formula, symmetry, case, method, remark, HSE06 limiting barrier height from GaN at the most stable surface [eV]
calcium ferrite-type CaAl2O4, "Pnma, No. 62", "(101) slab, against: GaN", "band alignment (HSE06, as a correction to r2SCAN)", about 3.1 eV less on a face of like energy, 1.39